Calculated properties

[r2SCAN+rVV10 with HSE06 band edges] Bi₆TeO₁₂ (R-3), Cl atom occupying an O lattice site (ClO), at (0.04, 0.2, 0.39), Wyckoff 18f, defect E_form minimized over allowed chemical potentials: formation energy with the Fermi level at midgap = 2.29 eV
[r²SCAN] SrGa₂S₄ (Fddd), (010) slab, top layer S, then Ga, from the bulk band edges: valence band maximum below the vacuum level = 6.94 eV
[r2SCAN+rVV10 with HSE06 band edges] h-BN, Co atom occupying a B lattice site (CoB), at the allowed chemical potentials that minimize its formation energy: charge-state +2 formation energy (EF at the VB maximum) = 3.65 eV, charge-state +1 formation energy (EF at the VB maximum) = 3.26 eV, charge-state 0 formation energy (EF at the VB maximum) = 4.78 eV, charge-state -1 formation energy (EF at the VB maximum) = 7.78 eV, charge-state -2 formation energy (EF at the VB maximum) = 13.10 eV, charge-state -3 formation energy (EF at the VB maximum) = 19.52 eV
[r²SCAN] ScMg₅In₂ (Amm2), (100) slab, top layer Mg₃In, then ScMg₂In: work function Φ = 3.69 eV
[HSE] Sr3Se2S (Immm), (001) surface, ending in half a plane of SrS over Sr, from the bulk band edges: valence band maximum below the vacuum level = 4.86 eV
[r2SCAN with HSE06 band edges] Ag₂MgSiS₄ (I-4), F atom occupying a S lattice site (FS), at the allowed chemical potentials that minimize its formation energy: formation energy with the Fermi level at midgap = 1.74 eV
[r²SCAN] Tb₃Mn₃Ga₂Si (P-62m), (10-10) slab, top layer a half layer of Tb, then Tb, Ga, Mn, TbMnSi and Mn and, on the other side, top layer a half layer of Tb, then Ga, Mn, TbMnSi and Mn: surface energy γ̄ (mean of top and bottom surfaces) = 1.60 J m⁻², tensile surface stress averaged over both faces and all in-plane directions = 1.3 N/m
[r2SCAN+rVV10] LaH2I (P-3m1): computed monolayer bandgap Eg = 2.57 eV, computed monolayer direct band gap = 3.00 eV, computed monolayer bandgap with SOC = 2.57 eV
[r²SCAN] monoclinic La₂SiO₅, (10-1) slab, top layer O, then O and La, from the bulk band edges: valence band maximum below the vacuum level = 6.48 eV
[HSE] orthorhombic inverse perovskite Ca₃GeO (Pnma), (121) slab, top layer 4 Ca, then Ca, from the bulk band edges (remark: The ionisation energy lies outside the usual range, so it may be wrong): valence band maximum below the vacuum level = 1.77 eV
[HSE] pyrite PtN₂, (110) slab, top layer PtN₂ (out of Pt₂N₂), then N, from the bulk band edges: E_vac − E_CBM = 3.08 eV
[r²SCAN] BaTiO₃ (P6₃/mmc), (11-20) slab, top layer a half layer of O, then O, from the bulk band edges: valence band maximum below the vacuum level = 6.05 eV